Simulation summary

DFT (LDA) gives Ba5Se2S2Te (Immm, no. 71) (remark: doubtful: it includes the strain energy of another functional's geometry) a ΔE_mix vs. Immm Ba5Se4Te and Immm Ba5S4Te of 8.998 meV per atom.